| Formula | Symmetry | Case | Theory | Remark | Result |
|---|---|---|---|---|---|
| ZrV2Ga4 | I4/mmm | - | r²SCAN | - | cell volume per atom 15.2 Å³/atom |
| In3Al2P3Sb2 | Imm2 | - | N12-SX | - | calculated band gap 1.35 eV |
| AlTi<sub>3</sub>C | Cmcm | Si at the C position (SiC), 1 in every 6 substituted | GGA-PBEsol | - | substitution energy E<sub>sub</sub> 2.42 eV |
| Y4CTe2 | C2/m | (001) surface, 7.3 Å film | HSE06 | doubtful: it includes the strain energy of another functional's geometry | γ<sub>surf</sub> 0.50 J/m² |
| ZnLaAs<sub>2</sub> (100) | P4/nmm | slab thickness = 6.1 Å | HSE06 | - | vacuum work function 3.98 eV |
| PtCaSb | Pnma | Bi at the Sb position (BiSb), 1 in every 8 substituted | GGA-PBEsol | - | substitution energy E<sub>sub</sub> 0.63 eV |
| Cu<sub>2</sub>Ge<sub>3</sub>O<sub>8</sub> (100) | C2/m | slab thickness = 9.6 Å | GGA-PBEsol | not the ground state | EA 6.05 eV |
| BaGeP<sub>2</sub> (110) | I-42d | slab thickness = 20.3 Å | HISS | - | calculated band gap 1.56 eV |
| Ca3PbGe2O8 | C2 | - | PBEsol0 | - | G<sub>H</sub> 36.32 GPa; Young's modulus (Voigt–Reuss–Hill average) 97.03 GPa; largest normal-mode wavenumber at the simulation cell's Brillouin-zone center 787.6 1/cm; isotropic Poisson ratio (VRH) 0.336; longitudinal acoustic velocity (polycrystalline average) 5.395 km/s; polycrystalline transverse sound velocity 2.684 km/s |
| BaRbBr<sub>3</sub> (100) | Pmmn | slab thickness = 12.2 Å | PBEsol+D3(BJ) | - | EA 0.67 eV |
| Hg<sub>3</sub>Th | P6<sub>3</sub>/mmc | - | HSE06 | - | near-Fermi-level density of states (DOS, window half-width ≈ 0.4 eV) 0.443 states/eV per atom |
| Ti<sub>4</sub>N<sub>5</sub> (100) | I4/m | slab thickness = 13.2 Å | r²SCAN | - | γ<sub>surf</sub> 1.54 J/m² |
| BeTlCl3 | C2/m | (110) surface, 13.5 Å film | r2SCAN+SOC | - | EA 2.89 eV |
| Cd<sub>2</sub>Cs<sub>2</sub>SPo<sub>2</sub> | C2/m | - | PET-MAD-S 1.6 (machine-learned potential) | - | G<sub>H</sub> 8.20 GPa; Young's modulus (Voigt–Reuss–Hill average) 21.22 GPa; isotropic Poisson ratio (VRH) 0.294; longitudinal acoustic velocity (polycrystalline average) 2.223 km/s; polycrystalline transverse sound velocity 1.200 km/s; Debye temperature (elastic) 117.4 K |
| TaInO<sub>3</sub> (100) | C2/m | slab thickness = 9.5 Å | GGA-PBEsol | - | EA 4.31 eV |
| MnTiBa<sub>2</sub>Se<sub>6</sub> | P-3m1 | - | GGA-PBEsol | not the ground state; without LO-TO splitting | ω<sub>max</sub>(Γ) 289 1/cm |
| TiPt12Sn3 | P4/mmm | - | r²SCAN | - | near-Fermi-level density of states (DOS, window half-width ≈ 0.4 eV) 0.336 states/eV per atom |
| Pt<sub>7</sub>Rh<sub>3</sub> | C2/m | - | PET-MAD-S 1.6 (machine-learned potential) | - | cell volume per atom 14.9 Å³/atom |
| GaAg<sub>3</sub>Mg<sub>4</sub> | P4/mmm | Sn at the Mg position (SnMg) (8-fold site), 1 in every 16 substituted | r²SCAN | doubtful | near-Fermi-level density of states (DOS, window half-width ≈ 0.4 eV) 0.308 states/eV per atom |
| V<sub>3</sub>Ba<sub>2</sub>O<sub>9</sub> | P2<sub>1</sub> | - | HSE06 | doubtful | calculated largest spacing between adjacent energy levels near the Fermi level 2.886 eV |
| BiSn<sub>4</sub>Te<sub>5</sub> (110) | I4/m | slab thickness = 21.1 Å | r2SCAN+SOC | doubtful | near-Fermi-level density of states (DOS, window half-width ≈ 0.2 eV) 0.254 states/eV per atom |
| ordered Ga<sub>0.6</sub>Al<sub>0.4</sub>P (100) | C2 | slab thickness = 8.6 Å | PET-OMat-S (machine-learned potential) | - | γ<sub>surf</sub> 1.19 J/m² |
| Lu<sub>2</sub>Y<sub>2</sub>S<sub>3</sub>O<sub>4</sub> | Amm2 | - | GGA-PBEsol | - | effective mass of electrons 0.33 m_e |
| Al<sub>4</sub>GaIr | I4<sub>1</sub>/amd | - | GGA-PBEsol | - | incompressibility 102 GPa |